First-principles data

| formula | symmetry | system | functional | remark | electron band mass [m0] |
|---|---|---|---|---|---|
| Zn6S2Te3Se | P1 | - | BEEF-vdW | - | 0.11 |
| RbHg₂GaTe₄ | No. 23 | keeping the RbHg₂InTe₄ lattice | rSCAN | - | 0.23 |
| Rb2MgCdF6 | Fm-3m | +2% biaxial strain in the (001) plane, other dimensions held | PBEsol+D3 | - | 0.50 |
| SeO₂ | No. 15 | - | r2SCAN+D3(BJ) | - | 0.69 |
| Rb₂Ga₂As₂O | No. 12 | - | DFT (LDA) | - | 0.25 |
| GaAsO4 | P21/c | - | DFT-PBEsol | - | 0.24 |
| HfZr₂Se₆ | No. 163 | +1% biaxial strain parallel to (0001) | rev-vdW-DF2 | doubtful: the gap is so narrow that the bands may be inverted | 0.47 |
| In₄Al₃PAs₆ | No. 160 | - | DFT (LDA) | - | 0.04 |
| MgPbSSe | R3m | - | DFT (LDA) | - | 0.27 |
| AsS | No. 15 | external pressure of 3 GPa | DFT (LDA) | doubtful | 0.68 |
| MgZnHg₄Te₆ | No. 8 | - | DFT (r2SCAN) | - | 0.03 |
| HfZr₂S₃Se₃ | No. 8 | - | rev-vdW-DF2 | doubtful | 0.54 |